Simulation summary

GaO (Pbca), no spin | r²SCAN+U | ΔH$_f$: -1.8 eV per atom
LiAl(SeO$_4$)$_2$ (C2/m, #12) | r²SCAN | ΔH$_f$: -1.5 eV per atom
Lu$_2$NiO$_4$ (P$\bar{1}$, #2) | r²SCAN+U | ΔH$_f$: -3.1 eV per atom
TeSe$_5$ (C2, #5) | r²SCAN+rVV10 | ΔH$_f$: 0.0 eV per atom
SrCa$_2$LaNiFeNb$_2$O$_{12}$ (Cc, #9) | r²SCAN | ΔH$_f$: -2.9 eV per atom
Sr$_2$Cu$_3$Co$_2$N$_3$ (Pmmm, #47) | r²SCAN | ΔH$_f$: -0.2 eV per atom
ordered In$_{0.4}$Al$_{0.6}$N (Cmc2$_1$, #36) | r²SCAN | ΔH$_f$: -1.0 eV per atom
Nb$_2$SiO (P4/mmm, #123) | r²SCAN | ΔH$_f$: -1.2 eV per atom
NiPd5Te (P4/mmm) | r²SCAN | ΔH$_f$: -0.1 eV per atom
La$_2$InGaO$_6$ (P2$_1$/m, #11), no spin | r²SCAN+U | ΔH$_f$: -2.9 eV per atom
NdAlBi$_2$ (P$\bar{1}$, #2) | r²SCAN+rVV10 | ΔH$_f$: -0.5 eV per atom
PtCd$_4$ (R$\bar{3}$m, #166), no spin | r²SCAN | ΔH$_f$: -0.1 eV per atom
CrSn$_2$O$_6$ (Pbcn, #60) | r²SCAN+U+rVV10 | ΔH$_f$: -2.0 eV per atom
Nb$_4$Si$_3$ (I4/mcm, #140) | r²SCAN | ΔH$_f$: -0.7 eV per atom
Ni$_2$FeAlV$_2$O$_8$ (C2/m, #12) | r²SCAN+U | ΔH$_f$: -2.1 eV per atom
Cu$_2$Zr$_2$O$_5$ (P$\bar{1}$, #2) | r²SCAN | ΔH$_f$: -2.5 eV per atom